DFT results

r2SCAN+rVV10 gives the reaction H2O(g) → OH* + H* (dissociative adsorption) at two atoms of one trimer (bare As and bare As) on clean GaAs(111)B-2×2 (1.66 nm² cell) (remark: this method missed its lab check on barriers) an activation barrier (from the adsorbed state) of 2.53 eV, a transition-state energy (relative to the separated reactants) of 2.27 eV and an overall barrier (largest rise from any state to a later one) of 2.53 eV.

HSE06-D3(BJ)//r2SCAN+rVV10 gives the reaction O-AlMeCl* + N2H4 → O-AlCl(NHNH2)* + CH4 (co-reactant's ligand exchange; following O-H* + AlMe2Cl → O-AlMeCl* + CH4; the grafted Al is bonded to one O and one OH of the surface) on α-cristobalite SiO2(101) surface with 4.9 single silanol groups/nm² (slab area 1.63 nm² per cell) (remark: r2SCAN+rVV10 missed its lab check on barriers; a lower path may exist) an activation barrier (from the adsorbed state) of 1.39 eV, a transition-state energy (relative to the separated reactants) of 0.09 eV and a reverse barrier (from the adsorbed products) of 1.02 eV.

rev-vdW-DF2//r2SCAN+rVV10 gives the etch step *OH + *OH → *O + H2O(g) (H2O forming from OH and a neighbouring OH; once the site has reacted with 2 HBr) on NiO(100) at zero adsorbate coverage (1.38 nm^2 surface supercell) (remark: not checked against measurements; no Hubbard U; the initial surface may have a lower form) an activation barrier of 0.80 eV and a reverse barrier (from the adsorbed products) of -0.03 eV.

r2SCAN+rVV10 predicts that the reaction Si-H + HBr → Si-Br + H2 of one molecule with one Si-H bond in hydrogenated amorphous silicon carbonitride (SiCN:H) with 21% H (modelled as Si46N32C26H28) (at the bond with the lowest transition state found) (remark: barely checked against measurements; the glass is a bond-switching model; this glass's gap and easiest reactions may be those of defects; probably about 0.2 eV too low, to judge by coupled cluster on molecules; the molecule may have easier ways to react) has an activation barrier (from the molecule's lowest state beside the bond) of 0.56 eV.

HSE06-D3(BJ)//r2SCAN+rVV10 predicts that the etch step (*Si)3SiBr + Cl(g) → Si-Cl-Si, with the radical bridging the two atoms whose bond has parted (Cl• breaking the Si-Si back bond) on (111) surface of silicon with one Br atop every top-layer Si atom (1.15 nm^2 surface supercell) (remark: this method missed its lab check on barriers; a higher saddle may lie on the way; a lower path may exist; any barrier to the etchant's arrival is left out; semilocal DFT tends to lower or remove radicals' barriers; the gas has taken charge in one state, which semilocal DFT tends to put too low; the saddle covers only a later part of the step) has an activation barrier (from the adsorbed state) of 1.03 eV.

rev-vdW-DF2//r2SCAN+rVV10 predicts that the etch step (*Ge)2(*GeF)GeF + H2O(g) → (*Ge)2(*GeF)Ge(OH) + HF(g) (H2O replacing F) on F/Ge(100)-(2×1) with F-Ge-Ge-F dimers (supercell cross-section 1.28 nm²) (remark: r2SCAN+rVV10 missed its lab check on barriers) has an activation barrier (from the adsorbed state) of 0.53 eV, a transition-state energy (relative to the separated reactants) of -0.10 eV, a reverse barrier (from the adsorbed products) of 0.33 eV and an overall barrier (largest rise from any state to a later one, desorption included) of 0.77 eV.

HSE06-D3(BJ)//r2SCAN+rVV10 predicts that the reaction O-H* + SiH3(NiPr2) → O-SiH3* + HNiPr2 (first ligand exchange) on AlN(10-10), with one OH on each top Al and one H on each top N (0.93 nm² cell) (remark: r2SCAN+rVV10 missed its lab check on barriers; the saddle may be that of another motion) has an activation barrier (from the adsorbed state) of 0.60 eV, a transition-state energy (relative to the separated reactants) of -0.10 eV, a reverse barrier (from the adsorbed products) of 1.40 eV and an overall barrier (largest rise from any state to a later one, desorption included) of 0.66 eV.

RPBE//r2SCAN+rVV10 gives the reaction Cl* + SiH3* → SiH3Cl (ligand's removal by a reducing agent's fragment; following SiH3Cl → SiH3* + Cl*; the grafted Si is bonded to four Ta of the surface) on pristine Ta(110) surface (periodic surface cell, 1.23 nm²) (remark: not checked against measurements; no saddle was found) an activation barrier of 2.73 eV.

RPBE//r2SCAN+rVV10 gives the etch step (*GeH)(*Si)2Si(OH) + H2O(g) + H2O(g) → (*Si)2Si(OH)2 + *GeH2 + H2O(g) (H2O breaking the Si-Ge dimer bond, with a second H2O as the proton's relay) on (OH + H)/Si0.5Ge0.5(100) (one Si–OH and one Ge–H per dimer, alternate sides of the row) (attack on the 2.47 Å bond of Si, initial distances to O, Si, Si and Ge of 1.66, 2.35, 2.36 and 2.47 Å respectively, 1.22 nm² slab cell) (remark: r2SCAN+rVV10 missed its lab check on barriers; one random arrangement of the alloy) an activation barrier (from the adsorbed state) of 1.41 eV, a transition-state energy (relative to the separated reactants) of 0.85 eV and a reverse barrier (from the adsorbed products) of 1.24 eV.

RPBE//r2SCAN+rVV10 predicts that the etch step (*N)2SiF2 + HF(g) + H2O(g) → (*N)SiF3 + *NH + H2O(g) (HF breaking the Si-N back bond, with H2O as the proton's relay; once the site has reacted with 1 HF; the site also has a dative bond to *NH2) on β-Si3N4(0001) with OH and NH coverages of 6.0 and 6.0 nm⁻² (supercell cross-section 1.50 nm²) (remark: r2SCAN+rVV10 missed its lab check on barriers; a lower path may exist; the saddle may be that of another motion; the surface is metastable, as it has a lower form) has an activation barrier (from the adsorbed state) of 1.79 eV, a transition-state energy (relative to the separated reactants) of 0.91 eV, a reverse barrier (from the adsorbed products) of 0.99 eV and an overall barrier (largest rise from any state to a later one, desorption included) of 1.79 eV.

RPBE//r2SCAN+rVV10 predicts that the etch step (*Cl)(*SH)2ZnCl → the surface without it + ZnCl2(g) (ZnCl2 leaving; once the site has reacted with 2 HCl) on bare zinc-blende ZnS(110) (1.22 nm² cell) (remark: not checked against measurements; no saddle was found) has an activation barrier of 0.19 eV.

r2SCAN+rVV10 predicts that the etch step (*C)2(*CF)CF + HF(g) → (*C)2CF2 + *CHF (HF breaking the C-C dimer bond) on diamond(100)-(2×1), with one F on each dimer atom (supercell cross-section 1.01 nm²) (remark: this method missed its lab check on barriers) has an activation barrier (from the adsorbed state) of 6.02 eV, a transition-state energy (relative to the separated reactants) of 5.89 eV, a reverse barrier of 0.49 eV and an overall barrier (largest rise from any state to a later one) of 6.02 eV.

r2SCAN+rVV10 gives the ligand transfer F* + CCl4 → Cl* + CFCl3, which hands Cl to a top Hf atom (originally bonded to 5 F and 3 O) on F-terminated m-HfO2(-111) (18.3 F nm⁻²) (1.31 nm^2 surface supercell) (remark: this method missed its lab check on barriers; a lower path may exist; the starting site has a lower form; the surface is metastable, as it has a lower form) an activation barrier (from the adsorbed state) of 1.02 eV, a transition-state energy (relative to the separated reactants) of 0.55 eV and a reverse barrier (from the adsorbed products) of 0.13 eV.

RPBE//r2SCAN+rVV10 predicts that the reaction O-Sn(OMe)3* + H2O → O-Sn(OH)(OMe)2* + MeOH (co-reactant's ligand exchange; following O-H* + Sn(OMe)4 → O-Sn(OMe)3* + MeOH; the grafted Sn is bonded to one O and one OH of the surface) on wurtzite-phase ZnO(0001) ALD starting surface with 5.6 bridging hydroxyls (OH) per nm² (periodic surface cell, 1.08 nm²) (remark: r2SCAN+rVV10 missed its lab check on barriers; a higher saddle may lie on the way; the barrier may be largely the molecule's release from another site; the polar slab has an unscreened field) has an activation barrier (from the adsorbed state) of 0.54 eV, a transition-state energy (relative to the separated reactants) of 0.05 eV, a reverse barrier (from the adsorbed products) of 0.19 eV and an overall barrier (largest rise from any state to a later one, desorption included) of 0.54 eV.

HSE06-D3(BJ)//r2SCAN+rVV10 gives the reaction O-H* + Ti(C5Me5)(OMe)3 → O-Ti(OMe)3* + C5Me5H (first ligand exchange) on anatase TiO2(001) surface hydroxylated with 4.7 singly coordinated (terminal) OH per nm² (periodic surface cell, 1.28 nm²) (remark: r2SCAN+rVV10 missed its lab check on barriers; a barrierless path may exist; a lower path may exist) an activation barrier (from the adsorbed state) of 1.63 eV, a transition-state energy (relative to the separated reactants) of 0.13 eV, a reverse barrier (from the adsorbed products) of 0.71 eV and an overall barrier (largest rise from any state to a later one, desorption included) of 1.63 eV.

r2SCAN+rVV10 gives the ligand transfer F* + SiCl4 → Cl* + SiFCl3, which hands Cl to a top Li atom (originally bonded to 5 F) on LiF(100) (1.18 nm^2 surface supercell) (remark: this method missed its lab check on barriers; a higher saddle may lie on the way; a lower path may exist; the saddle covers only a later part of the step) an activation barrier (from the adsorbed state) of 0.98 eV, a transition-state energy (relative to the separated reactants) of 0.57 eV and an overall barrier (largest rise from any state to a later one, desorption included) of 0.98 eV.

r2SCAN+rVV10 gives the reaction NH3(g) → NH2* + H* (dissociative adsorption; NH2 goes to the B atom and H to the N atom) at two bonded surface atoms (bare B and bare N) on clean GaN(10-10) (1.32 nm² cell) (remark: this method missed its lab check on barriers; a higher saddle may lie on the way; the adsorbed state is at another site) an activation barrier (from the adsorbed state) of 1.78 eV.

r2SCAN+rVV10 gives the etch step CHF3(g) → CHF2 (on 2 Zr) + F (on 1 Zr) (CHF3 breaking its C-F bond) on ZrN(100) at zero adsorbate coverage (1.36 nm^2 surface supercell) (remark: not checked against measurements; its electronic state is in doubt) an activation barrier (from the adsorbed state) of 0.67 eV, a transition-state energy (relative to the separated reactants) of 0.17 eV, a reverse barrier of 3.56 eV and an overall barrier (largest rise from any state to a later one) of 0.67 eV.

r2SCAN+rVV10 gives the ligand transfer O* + COF2 → O-COF* + F*, which hands F to a top Al atom (originally bonded to 3 O) on bare (0001) surface of α-Al2O3 (1.37 nm^2 surface supercell) (remark: not checked against measurements; a barrierless path may exist; a higher saddle may lie on the way; the saddle covers only a later part of the step) an activation barrier (from the adsorbed state) of 0.26 eV and a transition-state energy (relative to the separated reactants) of -1.07 eV.

HSE06-D3(BJ)//r2SCAN+rVV10 predicts that the ligand transfer F* + Si(CH3)3(NMe2) → NMe2* + SiF(CH3)3, which hands NMe2 to a top Zr atom (originally bonded to 5 F and 3 O) on fluorinated monoclinic ZrO2(-111), with 18.0 F per nm² (1.33 nm² cell) (remark: r2SCAN+rVV10 missed its lab check on barriers; a lower path may exist; the starting site has a lower form; the surface is metastable, as it has a lower form) has an activation barrier (from the adsorbed state) of 1.16 eV, a transition-state energy (relative to the separated reactants) of 0.48 eV, a reverse barrier (from the adsorbed products) of 0.97 eV and an overall barrier (largest rise from any state to a later one, desorption included) of 1.16 eV.

ωB97M-V//r2SCAN+rVV10 gives the reaction Ge2H6(g) + H* → GeH3* + GeH4(g) (exchange with a surface group; the molecule's Ge atom gives one of its own H atoms to the leaving group, and takes the surface's) at a surface Sn atom next to Ge on Ge(001)-(2×1)-H surface (periodic surface cell, 2.56 nm²) (remark: not checked against measurements; a lower path may exist) an activation barrier (from the adsorbed state) of 1.79 eV, a transition-state energy (relative to the separated reactants) of 1.32 eV and an overall barrier (largest rise from any state to a later one, desorption included) of 1.79 eV.

rev-vdW-DF2//r2SCAN+rVV10 predicts that the ligand transfer F* + AlH(CH3)2 → H* + AlF(CH3)2, which hands H to a top Al atom (originally bonded to 5 F) on α-AlF3(01-12) at its fivefold site (1.92 nm² cell) (remark: r2SCAN+rVV10 missed its lab check on barriers; a lower path may exist; the saddle may be that of another motion) has an activation barrier (from the adsorbed state) of 2.05 eV, a transition-state energy (relative to the separated reactants) of -0.22 eV, a reverse barrier (from the adsorbed products) of 1.70 eV and an overall barrier (largest rise from any state to a later one, desorption included) of 2.52 eV.

r2SCAN+rVV10 predicts that the etch step Cl2(g) → Cl (on 1 La) + Cl (on 2 La and 1 O) (Cl2 breaking its Cl-Cl bond) on bare (0001) face of hexagonal-phase La2O3 (supercell cross-section 1.20 nm²) (remark: not checked against measurements; no saddle was found; the molecule's bond ends only stretched, and its full parting wasn't followed) has an activation barrier (from the start of the path) of 0.00 eV.

r2SCAN on r2SCAN+rVV10 geometries gives the reaction Al-O + H2 → Al-H + H-O of one molecule with one Al-O bond in a-Zr2Al2O7 (for cleavage of one typical Al–O bond of length 1.73 Å, Al center bound to 4 O, departing O bound to 2 Al and 1 Zr, angles at O of 117° and 130° to the bond) (remark: barely checked against measurements; a learned potential made the glass; other bonds change too; probably about 0.2 eV too low, to judge by coupled cluster on molecules; the search is unsure in glasses with a metal; includes the molecule's move from another atom, where it may react more easily; the attacked bond doesn't fully break) an activation barrier (from the molecule's lowest state beside the bond) of 0.97 eV.